Computed values

NaCl-type ytterbium monoselenide, (001) biaxial strain, ε_∥ = +3%, ε_⊥ = 0 / PBE / energy relative to the unstrained cell 18.57 meV/atom / mean in-plane stress, positive in tension 3.566 GPa
tricalcium tungstate (R-3, rhombohedral), biaxial ε_∥ = +1%, (0001) plane / r2SCAN / energy relative to the unstrained cell 1.470 meV/atom / mean in-plane stress, positive in tension 1.845 GPa
In2Ga2PAs3 (Pm, monoclinic), biaxial ε_∥ = -2.4%, (001) plane / PBEsol / energy relative to the unstrained cell 11.91 meV/atom / mean in-plane stress, positive in tension -3.221 GPa
SnGe2Si (Cm, monoclinic), [100] axis strained uniaxially by -1.5% / PBE / energy relative to the unstrained cell 1.963 meV/atom / uniaxial stress, positive in tension -1.622 GPa
BaSrZr2O6 (Amm2, orthorhombic), sheared by +1.12% between the [100] and [010] axes / PBEsol / energy relative to the unstrained cell 0.441 meV/atom / shear stress 0.864 GPa
germanium selenide, atomically thin sheet, biaxial strain ε_∥ = -1% / r2SCAN / energy relative to the unstrained cell 2.275 meV/atom / mean in-plane stress, positive in tension -0.527 N/m
TaGa3 (I4/mmm), +2% biaxial strain in the (001) plane, other dimensions held / PET-OMAD-S (machine-learned potential) / energy relative to the unstrained cell 11.56 meV/atom / mean in-plane stress, positive in tension 5.616 GPa
PtS (P42/mmc), +5.4% shear strain between [110] and [001] / LDA / energy relative to the unstrained cell 4.807 meV/atom / shear stress 1.607 GPa
Ga3AlAs4 (P3m1, trigonal), [0001] axis strained uniaxially by -0.75% / MACE-MPA-0+D3(BJ) (machine-learned potential) / energy relative to the unstrained cell 0.578 meV/atom / uniaxial stress, positive in tension -1.078 GPa
GeSi2 (C2/m), -3% biaxial strain in the (001) plane / GFN1-xTB (tight binding) / energy relative to the unstrained cell 22.90 meV/atom / mean in-plane stress, positive in tension -5.603 GPa
TaNbO5 (Pmm2, orthorhombic), sheared by +2.25% between the [100] and [001] axes / r2SCAN / energy relative to the unstrained cell 1.314 meV/atom / shear stress 1.345 GPa
ZrSnTe4, atomically thin sheet, +2.4% uniaxial strain along the shortest lattice vector, other dimensions fixed / PET-OMAD-S (machine-learned potential) / energy relative to the unstrained cell 2.959 meV/atom / uniaxial stress, positive in tension 0.803 N/m
Sn7Si (P3m1, trigonal), (0001) biaxial strain, ε_∥ = +1.5%, ε_⊥ = 0 / SevenNet-0 (machine-learned potential) / energy relative to the unstrained cell 4.382 meV/atom / mean in-plane stress, positive in tension 1.307 GPa
CuGa5Se8 (P-42m, tetragonal), [110] axis strained uniaxially by -3.6% / PET-MAD-S 1.6 (machine-learned potential) / energy relative to the unstrained cell 8.773 meV/atom / uniaxial stress, positive in tension -3.305 GPa
Ti4NbN5 (R-3m, rhombohedral), [0001] axis strained uniaxially by -0.8% / GFN1-xTB (tight binding) / energy relative to the unstrained cell 0.464 meV/atom / uniaxial stress, positive in tension -2.199 GPa
WMoSe4, atomically thin sheet, biaxial strain ε_∥ = +2.4% / PBEsol / energy relative to the unstrained cell 14.96 meV/atom / mean in-plane stress, positive in tension 3.226 N/m